Calculated properties

Formula & System & Functional & Remark & Result \\
\hline
amorphous In-Ga-Zn-O (In:Ga:Zn = 1:3:2) & O atom (neighbours Ga at 1.90 Å (which has 3 O), Ga at 1.91 Å (4 O), Zn at 2.17 Å (5 O), In at 2.19 Å (5 O); 2.96 Å from the defect) at an O vacancy (charge 0; the missing O was bonded to 1 In and 2 Ga; nearest metals Ga at 1.5 Å, Ga at 1.6 Å, In at 2.7 Å, Zn at 3.3 Å and In at 3.5 Å), broadening width 1 eV, energies corrected to reproduce the experimental peak in ZnO & r²SCAN with a full core hole & such values missed their lab check; a learned potential made the glass & O K-edge absorption onset at a cross section of 0.25 Mb 532.52 eV; centroid energy of the O K-edge absorption spectrum between 528 and 548 eV 538.75 eV; O K-edge XAS peak position (1st of 3 peaks) 534.9 eV; O K-edge absorption peak energy (2nd of 3 peaks) 537.6 eV; hν at O K-edge XAS peak 3 of 3 545.6 eV \\
amorphous In-Ga-Zn oxide (In:Ga:Zn = 1:2:1) & O atom (neighbours Ga at 1.84 Å (which has 4 O), Ga at 1.85 Å (4 O), Zn at 1.99 Å (4 O)), defect-free, quenched sample 1, 1 eV broadening, energy scale calibrated to ZnO's measured peak & r²SCAN with a full core hole & such values missed their lab check; a learned potential made the glass & O K-edge absorption onset at a cross section of 0.25 Mb 532.98 eV; centroid energy of the O K-edge absorption spectrum between 528 and 548 eV 538.64 eV; O K-edge XAS peak position (1st of 4 peaks) 534.7 eV; O K-edge absorption peak energy (2nd of 4 peaks) 536.9 eV; hν at O K-edge XAS peak 3 of 4 542.2 eV; O K-edge XAS peak position (4th of 4 peaks) 544.8 eV \\
amorphous In-Ga-Zn-O (In:Ga:Zn = 3:1:2) & O atom (neighbours In at 2.05 Å (which has 6 O), In at 2.11 Å (5 O), In at 2.20 Å (6 O)), pristine, quenched model 3, 1 eV broadening, energies calibrated against the measured ZnO peak & r²SCAN with a full core hole & such values missed their lab check; a learned potential made the glass & O K-edge absorption onset at a cross section of 0.25 Mb 531.46 eV; centroid energy of the O K-edge absorption spectrum between 528 and 548 eV 538.28 eV; O K-edge XAS peak position (1st of 3 peaks) 533.4 eV; O K-edge absorption peak energy (2nd of 3 peaks) 535.9 eV; hν at O K-edge XAS peak 3 of 3 537.7 eV \\
amorphous InGaZnO4 (cooled at 270 K/ps) & O atom (neighbours Ga at 1.87 Å (which has 3 O), Zn at 2.04 Å (4 O), In at 2.18 Å (5 O), In at 2.29 Å (6 O); 3.25 Å from the defect) at an O vacancy (charge 0; the missing O was bonded to 1 In and 2 Ga; nearest metals Ga at 1.7 Å, In at 2.0 Å, Ga at 2.1 Å, Ga at 3.0 Å and Zn at 3.3 Å), 1 eV broadening, energy scale calibrated to ZnO's measured peak & LAK with a full core hole on r²SCAN geometries & such values missed their lab check; a learned potential made the glass & O K-edge absorption onset at a cross section of 0.25 Mb 531.41 eV; centroid energy of the O K-edge absorption spectrum between 528 and 548 eV 538.71 eV; O K-edge XAS peak position (1st of 3 peaks) 533.8 eV; O K-edge absorption peak energy (2nd of 3 peaks) 537.7 eV; hν at O K-edge XAS peak 3 of 3 538.9 eV \\
amorphous In-Ga-Zn-O (In:Ga:Zn = 1:3:6) & O atom (neighbours Zn at 1.97 Å (which has 4 O), Zn at 2.00 Å (4 O), In at 2.03 Å (5 O); 2.81 Å from the defect) at an O vacancy (charge 0; the missing O was bonded to 1 In, 2 Ga and 1 Zn; nearest metals Ga at 1.6 Å, Ga at 1.7 Å, Zn at 1.8 Å, In at 2.8 Å and Ga at 3.2 Å), broadening width 1 eV, energies corrected to reproduce the experimental peak in ZnO & r²SCAN with half a core hole & such values missed their lab check; a learned potential made the glass & O K-edge absorption onset at a cross section of 0.25 Mb 530.51 eV; centroid energy of the O K-edge absorption spectrum between 528 and 548 eV 538.69 eV; O K-edge XAS peak position (1st of 4 peaks) 534.1 eV; O K-edge absorption peak energy (2nd of 4 peaks) 538.1 eV; hν at O K-edge XAS peak 3 of 4 540.6 eV; O K-edge XAS peak position (4th of 4 peaks) 544.1 eV \\
amorphous In-Zn mixed oxide with a molar In-to-Zn ratio of 1:1 & O atom (of a hydroxyl; neighbours Zn at 2.04 Å (which has 4 O), Zn at 2.05 Å (4 O), In at 2.24 Å (6 O); H at 0.970 Å; 0.97 Å from the defect) at interstitial H (charge +1; as a hydroxyl; nearest metals Zn at 2.5 Å, Zn at 2.5 Å, In at 2.8 Å, In at 2.9 Å and In at 3.1 Å), broadening width 1 eV, energies corrected to reproduce the experimental peak in ZnO & LAK with a full core hole on r²SCAN geometries & such values missed their lab check; a learned potential made the glass & O K-edge absorption onset at a cross section of 0.25 Mb 533.48 eV; centroid energy of the O K-edge absorption spectrum between 528 and 548 eV 539.33 eV; O K-edge XAS peak position (1st of 3 peaks) 536.1 eV; O K-edge absorption peak energy (2nd of 3 peaks) 538.3 eV; hν at O K-edge XAS peak 3 of 3 545.2 eV \\
amorphous In-Ga-Zn-O (In:Ga:Zn = 5:1:3) & O atom (neighbours Ga at 1.89 Å (which has 5 O), Zn at 2.06 Å (5 O), In at 2.10 Å (6 O), In at 2.12 Å (5 O)), pristine, quenched model 3, 1 eV broadening, energies calibrated against the measured ZnO peak & LAK with a full core hole on r²SCAN geometries & such values missed their lab check; a learned potential made the glass & O K-edge absorption onset at a cross section of 0.25 Mb 532.31 eV; centroid energy of the O K-edge absorption spectrum between 528 and 548 eV 539.03 eV; O K-edge XAS peak position (1st of 3 peaks) 534.7 eV; O K-edge absorption peak energy (2nd of 3 peaks) 541.0 eV; hν at O K-edge XAS peak 3 of 3 543.3 eV \\
amorphous In-Ga-Zn-O (In:Ga:Zn = 10:1:1) & O atom (neighbours In at 2.17 Å (which has 6 O), In at 2.18 Å (5 O), In at 2.33 Å (7 O), In at 2.59 Å (6 O)), pristine, quenched model 2, 1 eV broadening, energies calibrated against the measured ZnO peak & LAK with a full core hole on r²SCAN geometries & such values missed their lab check; a learned potential made the glass & O K-edge absorption onset at a cross section of 0.25 Mb 530.84 eV; centroid energy of the O K-edge absorption spectrum between 528 and 548 eV 537.92 eV; O K-edge XAS peak position (1st of 3 peaks) 532.5 eV; O K-edge absorption peak energy (2nd of 3 peaks) 536.7 eV; hν at O K-edge XAS peak 3 of 3 540.6 eV \\
amorphous In-Ga-Zn-O (In:Ga:Zn = 2:1:1) & hydroxyl's O at interstitial H (charge +1) & r²SCAN with half a core hole & such values missed their lab check; a learned potential made the glass; some sites aren't minima in HSE06; some sites include a lasting rearrangement of the glass & photon energy at which the O K-edge absorption cross-section rises to 0.25 Mb (mean of 16 sites, 1 eV broadening, calibrated on the experimental ZnO peak) 533.52 eV; min E_onset of the O K edge (16 sites, σ_abs = 0.25 Mb, broadening 1 eV, aligned to exp. ZnO peak) 532.85 eV; O K-edge XAS leading-edge position at a cross section of 0.25 Mb, maximum over 16 absorbing sites, with 1 eV broadening and energies calibrated to the measured ZnO peak 534.36 eV; variability (1 SD) of the O K-edge absorption threshold across 16 sites 0.46 eV; E_centroid (O K-edge XAS, 528–548 eV, 1 eV broadening, calibrated to expt. ZnO peak, avg. of 16 sites) 540.03 eV; min E_centroid across 16 sites for O K-edge XAS (528–548 eV, 1 eV broadening, calibrated on the measured ZnO peak) 539.51 eV \\
amorphous In2O3 & O atom (neighbours In at 2.12 Å (which has 4 O), In at 2.14 Å (5 O), In at 2.17 Å (6 O)), defect-free, quenched sample 3, 1 eV broadening, energy scale calibrated to ZnO's measured peak & r²SCAN with a full core hole & such values missed their lab check; a learned potential made the glass & O K-edge absorption onset at a cross section of 0.25 Mb 531.13 eV; centroid energy of the O K-edge absorption spectrum between 528 and 548 eV 538.02 eV; O K-edge XAS peak position (1st of 4 peaks) 533.1 eV; O K-edge absorption peak energy (2nd of 4 peaks) 535.7 eV; hν at O K-edge XAS peak 3 of 4 538.6 eV; O K-edge XAS peak position (4th of 4 peaks) 546.4 eV \\
amorphous In-Ga oxide (In:Ga = 1:1) & O atom (neighbours Ga at 1.88 Å (which has 5 O), Ga at 2.05 Å (5 O), In at 2.10 Å (5 O), In at 2.37 Å (6 O)), defect-free, quenched sample 3, 1 eV broadening, energy scale calibrated to ZnO's measured peak & r²SCAN with half a core hole & such values missed their lab check; a learned potential made the glass & O K-edge absorption onset at a cross section of 0.25 Mb 532.15 eV; centroid energy of the O K-edge absorption spectrum between 528 and 548 eV 539.25 eV; O K-edge XAS peak position (1st of 3 peaks) 534.9 eV; O K-edge absorption peak energy (2nd of 3 peaks) 540.6 eV; hν at O K-edge XAS peak 3 of 3 546.5 eV \\
amorphous In-Zn mixed oxide with a molar In-to-Zn ratio of 1:3 & O atom (neighbours Zn at 1.85 Å (which has 4 O), Zn at 1.86 Å (4 O), In at 2.02 Å (6 O); 3.45 Å from the defect) at an O vacancy (charge +2; the missing O was bonded to 4 Zn; nearest metals Zn at 2.4 Å, Zn at 2.5 Å, Zn at 2.6 Å, Zn at 2.6 Å and Zn at 3.3 Å), broadening width 1 eV, energies corrected to reproduce the experimental peak in ZnO & r²SCAN with half a core hole & such values missed their lab check; a learned potential made the glass; includes a lasting rearrangement of the glass & O K-edge absorption onset at a cross section of 0.25 Mb 531.29 eV; centroid energy of the O K-edge absorption spectrum between 528 and 548 eV 539.09 eV; O K-edge XAS peak position (1st of 4 peaks) 534.4 eV; O K-edge absorption peak energy (2nd of 4 peaks) 536.5 eV; hν at O K-edge XAS peak 3 of 4 539.3 eV; O K-edge XAS peak position (4th of 4 peaks) 543.3 eV \\